Simulation summary

When Sr2Ru2O7 (Fd-3m) is calculated with r²SCAN, the enthalpy of formation is -1.9 eV atom⁻¹. When rhombohedral Zr₃Co₈Zn (R3m) is calculated with r²SCAN, the volume per atom is 13 Å^3/atom. When Pd3Au2Bi (P-3m1) is calculated with derived from r2SCAN and from the RPA on formation and cohesion (on r2SCAN's orbitals), the absolute difference between the RPA and DFT formation energies is 0.014 eV atom⁻¹. We ran r²SCAN on tetragonal FeCo₅Ga₂ (P4/mmm) and found that its net magnetization is 1.4 μ_B/atom.